Zn(C₂H₅)F on the (111) surface of iridium
functional: rev-vdW-DF2
remark: this method missed its lab check; some starts fell apart, so it may be short-lived
adsorption energy ΔE_ads (exothermic negative): -1.33 eV
ΔE_form (ref. Zn(s), CH₄(g), HF(g), H₂(g)): 0.44 eV

Ta(N(CH₃)₂)5 on Al-terminated Al₃Ta(110)
functional: RPBE//rev-vdW-DF2
remark: the same calculation in rev-vdW-DF2 missed its lab check
adsorption energy ΔE_ads (exothermic negative): 0.44 eV
ΔE_form (ref. Ta(s), CH₄(g), NH₃(g), H₂(g)): 11.87 eV

B₂H₆ adsorbed on Si(100)-(2×1) with one NH₂ and one H per dimer, all NH₂ on the same side of the row, adsorbed without dissociation, 0.85/nm²
functional: r2SCAN+rVV10
remark: not checked against measurements
adsorbate binding energy E_b (more negative = stronger binding): -0.23 eV

WCl₅(ads) on bare monoclinic-phase ZrO₂(1̄11), adsorbed without dissociation, 0.75/nm²
functional: RPBE-D3//r2SCAN+rVV10
remark: not checked against measurements; at best metastable, as a reacted form is lower in r2SCAN+rVV10
adsorbate binding energy E_b (more negative = stronger binding): -2.91 eV

adsorbed CH₃CH(CH₃)OH on N/Ti-terminated TiN(100)
functional: RPBE//rev-vdW-DF2
remark: the same calculation in rev-vdW-DF2 missed its lab check
adsorption energy ΔE_ads (exothermic negative): -0.09 eV
formation energy (gas-phase references: CH₄, H₂O, H₂): 2.50 eV

butanal adsorbed on 4H-SiC(0001), with one OH on each top Si atom, adsorbed without dissociation, 1.02/nm²
functional: RPBE-D3//r2SCAN+rVV10
remark: not checked against measurements; an idealized termination
adsorbate binding energy E_b (more negative = stronger binding): -0.40 eV

EtCOOH adsorbed on bare Cu2O(111), adsorbed without dissociation, 0.81/nm²
functional: r2SCAN+rVV10
adsorbate binding energy E_b (more negative = stronger binding): -1.65 eV

RuCp2 adsorbed on diamond(100)-(2×1), with one H on each dimer atom, adsorbed without dissociation, 0.99/nm²
functional: rev-vdW-DF2//r2SCAN+rVV10
remark: not checked against measurements
adsorbate binding energy E_b (more negative = stronger binding): -0.39 eV

Cu(acac)2 adsorbed on Al-terminated θ-CuAl2(001) precovered with 1.1 acac per nm², 1.83 nm² cell, acac: acetylacetonate
functional: optB88-vdW//rev-vdW-DF2
remark: the same calculation in rev-vdW-DF2 missed its lab check on clean surfaces; it may split as it lands
adsorption energy ΔE_ads (exothermic negative): -5.24 eV

tBuCOOH adsorbed on bare α-MoO3(010), adsorbed without dissociation, 0.77/nm²
functional: RPBE-D3//r2SCAN+rVV10
adsorbate binding energy E_b (more negative = stronger binding): -0.41 eV

CoCp(CO)2 adsorbed on Ge(100)-(2×1), with one Cl on each dimer atom, adsorbed without dissociation, 0.78/nm²
functional: r2SCAN+rVV10
remark: not checked against measurements
adsorbate binding energy E_b (more negative = stronger binding): -0.48 eV

AlH3 adsorbed on Al-terminated γ-TiAl(110)
functional: optB88-vdW//rev-vdW-DF2
remark: the same calculation in rev-vdW-DF2 missed its lab check
adsorption energy ΔE_ads (exothermic negative): -1.92 eV
formation energy with respect to solid Al and gas-phase H₂: -0.71 eV

atomic I adsorbed on Si-terminated C54-TiSi2(111) precovered with 17.6 Ti per nm², supercell area of 1.36 nm²
functional: rev-vdW-DF2
remark: this method missed its lab check on clean surfaces; the program warned about an electronic state
adsorption energy ΔE_ads (exothermic negative): -4.10 eV
shift in adsorption energy vs. the clean surface (positive if weaker): -1.64 eV

c-CH(SiCl₃)CHCHCHCH on CoSi(100) with mixed Co/Si termination
functional: RPBE//rev-vdW-DF2
remark: the same calculation in rev-vdW-DF2 missed its lab check
adsorption energy ΔE_ads (exothermic negative): -0.02 eV
formation energy (gas-phase reference states: HCl, SiH₄, CH₄, H₂): 4.49 eV

MoOCl₄ on the hydroxylated (0001) face of alpha-phase Al₂O₃ bearing 15.3 bridging OH nm⁻², adsorbed without dissociation, 0.73/nm²
functional: r2SCAN+rVV10
remark: not checked against measurements; a bond of the surface opens
adsorbate binding energy E_b (more negative = stronger binding): -0.92 eV

CH₃CH₂I on the (111) surface of rhodium
functional: optB88-vdW//rev-vdW-DF2
remark: the same calculation in rev-vdW-DF2 missed its lab check
adsorption energy ΔE_ads (exothermic negative): -1.32 eV
formation energy (gas-phase references: CH₄, HI, H₂): -0.12 eV